At the DD-r2SCANH level, anti-Ruddlesden–Popper Ca4As2O (space group I4/mmm) (+1.5% biaxial strain in the (100) plane) shows a calculated direct band gap of 2.411 eV.
According to PET-OMat-S (machine-learned potential), La4GaSnGe4 (space group P4/m) (remark: without LO-TO splitting) has a highest optical phonon frequency at Γ of 196 cm-1.
According to PBEsol, HfPbCs2Se4 (space group P2/m) has a minimum optical phonon frequency ω_min at the Γ point (imaginary modes negative) of 36.71 cm-1.
At the HSE06+D3 level, CS2 (space group Cmce) (-2.4% biaxial strain in the (001) plane, other dimensions held) shows a calculated direct band gap of 4.184 eV and a median energy of optical excitations of 5.283 eV.
According to PBEsol, ZnCu2Ni2 (space group R-3m) has an atomic volume of 11.3 Å3/atom.
At the rVV10 level, CH3F2NOS (space group P-1) (+2% biaxial strain in the (100) plane, other dimensions held) shows a calculated direct band gap of 4.471 eV.
According to r²SCAN, CsCl-type AlRh (+1% biaxial strain in the (110) plane) has an atomic volume of 13.4 Å3/atom.
At the HSE06 level, PdZr3 (space group Pm-3n) shows a ν (Hill average) of 0.408, a polycrystalline longitudinal sound velocity of 4.443 km s⁻¹, a transverse elastic wave velocity in the polycrystal of 1.751 km s⁻¹ and an elastic Debye temperature θD of 216.1 K.
At the PBEsol level, Bi3SbO2S4 (space group Cm) shows a calculated band gap of 1.05 eV.
As measured, Na (Im-3m) has a bulk modulus of 6.4 GPa (298 K). At the MACE-MPA-0 (machine-learned potential) level, bcc Na shows an incompressibility of 7 GPa.
According to PBEsol, Ir4Mn5 (space group I4/mmm) (at 6 GPa) (remark: not the ground state; doubtful: the run may have ended in a false, metastable or unconverged electronic or spin state) has a lattice parameter a of 7.736 Å, a c lattice constant of 3.608 Å, a theoretical density of 16.05 g/cc, a mean NN distance of 2.475 Å, a shortest bond length from Ir to its first coordination sphere of 2.560 Å and a maximum distance from Ir to its first-shell neighbors of 2.619 Å.
At the PBEsol level, PtCdSi (space group Pnma) shows a formation energy per atom of -0.42 eV per atom.
At the GW (G₀W₀@r2SCAN) level, Zn3Hg2Mg2S7 (space group Cm) shows a calculated band gap of 2.58 eV.
According to r2SCAN0, SnZnCu2S2Se2 (space group P1) has a calculated band gap of 1.81 eV.
At the r²SCAN level, NbTaN2 (space group Pm) (Pm order with 42% unlike pairs) shows a calculated band gap of 0.00 eV.
According to SevenNet-0 (machine-learned potential), AlInPAs (space group P3m1) has an atomic volume of 24.8 Å3/atom.